Simulation summary

reaction CH3OH* → CH3* + OH* on Ru(0001) precovered with 1.9 (EtCp) per nm², 1.59 nm² cell by rev-vdW-DF2 (remark: this method missed its lab check on clean surfaces' barriers; a structure isn't fully relaxed) => activation barrier from the adsorbed reactant 1.48 eV, reverse activation barrier from the separately adsorbed products 2.30 eV, energy of the transition state relative to the gas-phase reactant 0.93 eV
the reaction cyclo[CH(O)CHCH2CH2CHCH]* → chd* + O* on Ir(211), chd: 1,3-cyclohexadiene by r2SCAN+rVV10//rev-vdW-DF2 (remark: the same calculation in rev-vdW-DF2 missed its lab check) => activation barrier from the adsorbed reactant 0.89 eV
elementary step *Rh(hfac)(CO) → *Rh(CO) + *hfac over Rh(211), hfac: hexafluoroacetylacetonate by optB88-vdW//rev-vdW-DF2 (remark: the same calculation in rev-vdW-DF2 missed its lab check) => activation barrier from the adsorbed reactant 0.84 eV
elementary step cyclo[CH(SiI)CHCHCHCH]* → cyclo[CH(Si)CHCHCHCH]* + I* on the Ni/Si-terminated NiSi(111) surface by r2SCAN+rVV10//rev-vdW-DF2 (remark: the same calculation in rev-vdW-DF2 missed its lab check; the surface itself rearranges) => activation barrier from the adsorbed reactant 0.13 eV
reaction AlH(acac)* → Al(acac)* + H* on Al-terminated θ-CuAl2(001), acac: acetylacetonate by rev-vdW-DF2 (remark: this method missed its lab check; the surface itself rearranges) => activation barrier from the adsorbed reactant 0.99 eV
conversion of adsorbed cyclic CCCHCHCH into adsorbed CCHCHCHC on NiSi2(111) with Si termination by r2SCAN+rVV10//rev-vdW-DF2 (remark: the same calculation in rev-vdW-DF2 missed its lab check) => activation barrier from the adsorbed reactant 2.93 eV
SiBr2I(ads) → SiBr2(ads) + I(ads) on Si-terminated tetragonal MoSi2(112) by rev-vdW-DF2 (remark: this method missed its lab check; the saddle is mainly another motion than the bond's breaking) => activation barrier from the adsorbed reactant 0.03 eV
formation of Mo((CH3)3CN)* and O* from MoO((CH3)3CN)* on the (110) surface of molybdenum by optB88-vdW//rev-vdW-DF2 (remark: the same calculation in rev-vdW-DF2 missed its lab check; a ligand is bound by another atom than usual; the saddle has no imaginary mode on a rigid slab; the barrier may be too low, as DFT didn't follow the whole path; an earlier saddle may be higher) => activation barrier from the adsorbed reactant 0.45 eV
reaction CH3C* → CH3* + C* on Sc/Si-terminated ScSi(010) (axes c < a < b) by r2SCAN+rVV10//rev-vdW-DF2 (remark: the same calculation in rev-vdW-DF2 missed its lab check) => activation barrier from the adsorbed reactant 1.52 eV
reaction SiH3Cl* → SiH2Cl* + H* on Si-terminated ZrSi2(021) (axes c < a < b) by RPBE//rev-vdW-DF2 (remark: DFT didn't follow the whole path) => activation barrier from the adsorbed reactant 0.40 eV, energy of the transition state relative to the gas-phase reactant 0.45 eV
SiH2I2(ads) → SiHI2(ads) + H(ads) on Si-terminated tetragonal WSi2(112) by r2SCAN+rVV10//rev-vdW-DF2 (remark: the same calculation in rev-vdW-DF2 missed its lab check) => activation barrier from the adsorbed reactant 0.25 eV, energy of the transition state relative to the gas-phase reactant -0.41 eV
cleavage of CH2OH* into CH2* and OH* on δ-Ni2Si(100) terminated by Ni (axis convention b < a < c) by rev-vdW-DF2 (remark: this method missed its lab check) => activation barrier from the adsorbed reactant 0.56 eV
Al(CH3CH(CH2)CH3)I* → Al(CH3CH(CH2)CH3)* + I* on Al-terminated Al3Ti(110) by optB88-vdW//rev-vdW-DF2 (remark: the same calculation in rev-vdW-DF2 missed its lab check; the top lies below the separated reactants or products) => activation barrier from the adsorbed reactant 0.09 eV
reaction C2H5* → CH3* + CH2* on Si-terminated MnP-type RhSi(011) (axes b < a < c) by optB88-vdW//rev-vdW-DF2 (remark: the same calculation in rev-vdW-DF2 missed its lab check) => activation barrier from the adsorbed reactant 2.29 eV
TaI* → Ta* + I* on Si-terminated TaSi2(10-12) by optB88-vdW//rev-vdW-DF2 (remark: the same calculation in rev-vdW-DF2 missed its lab check; the surface itself rearranges) => activation barrier from the adsorbed reactant 1.46 eV
the reaction CH2C* → CHC* + H* on Co(0001) by rev-vdW-DF2 (remark: this method missed its lab check) => activation barrier from the adsorbed reactant 0.66 eV
the reaction H2O* → OH* + H* on Ni(111) by rev-vdW-DF2 (remark: this method missed its lab check) => activation barrier from the adsorbed reactant 0.92 eV, energy of the transition state relative to the gas-phase reactant 0.48 eV
the reaction CHOH* → HCO* + H* on Al-terminated Al3Ta(110) by r2SCAN+rVV10//rev-vdW-DF2 (remark: the same calculation in rev-vdW-DF2 missed its lab check) => activation barrier from the adsorbed reactant 1.01 eV
the reaction Hf(N(CH3)2)2(NH)* → Hf(HN(CH3)2)(N(CH3)2)N* on Hf/N-terminated HfN(100) by r2SCAN+rVV10//rev-vdW-DF2 (remark: the same calculation in rev-vdW-DF2 missed its lab check; the program warned about an electronic state) => activation barrier from the adsorbed reactant 2.05 eV
surface reaction Ti(NH)Br_ads → Ti(NH)_ads + Br_ads on TiN(100), N/Ti termination by optB88-vdW//rev-vdW-DF2 (remark: the same calculation in rev-vdW-DF2 missed its lab check; the top lies below the separated reactants or products) => activation barrier from the adsorbed reactant 1.28 eV
the reaction Al(CH3)Cl2* → AlCl2* + CH3* on Cu(111) by RPBE//rev-vdW-DF2 => activation barrier from the adsorbed reactant 0.76 eV, energy of the transition state relative to the gas-phase reactant 0.61 eV
dissociation of Cl from adsorbed SiCl3OC(CH3)(CHC(CH3)(O)), leaving SiCl2OC(CH3)(CHC(CH3)(O))* with Cl* also adsorbed, on the Si-terminated (111) facet of CoSi2 by RPBE//rev-vdW-DF2 (remark: a lower, chelated state may have been missed; the reactant is unbound in this method, so this means little) => activation barrier from the adsorbed reactant 1.34 eV
transfer of one H atom from adsorbed cyclo[CH(SiH2)CHCHCHCH] to the surface, giving cyclo[CH(SiH)CHCHCHCH]*, on the silicon-terminated (10-12) facet of NbSi2 by optB88-vdW//rev-vdW-DF2 (remark: the same calculation in rev-vdW-DF2 missed its lab check) => activation barrier from the adsorbed reactant 0.84 eV
splitting of chemisorbed SiCl2I2 into adsorbed SiClI2 and a chlorine adatom on Si-terminated C54-type TiSi2(111) by RPBE//rev-vdW-DF2 (remark: the reactant is unbound in this method, so this means little) => activation barrier from the adsorbed reactant 0.88 eV
the reaction CH3CHCH2* → CH2CHCH2* + H* on Si-terminated IrSi(011) (axes b < a < c) by RPBE//rev-vdW-DF2 => activation barrier from the adsorbed reactant 0.56 eV, energy of the transition state relative to the gas-phase reactant 0.32 eV
elementary step SiHI3* + * → SiHI2* + I* on Mo3Si(110) with Si termination by RPBE//rev-vdW-DF2 (remark: it probably has a faster way to split) => activation barrier from the adsorbed reactant 0.12 eV, energy of the transition state relative to the gas-phase reactant -0.59 eV
the reaction Al(C2H5)* → Al* + C2H5* on Al-terminated RuAl(100) by r2SCAN+rVV10//rev-vdW-DF2 (remark: the same calculation in rev-vdW-DF2 missed its lab check) => activation barrier from the adsorbed reactant 0.36 eV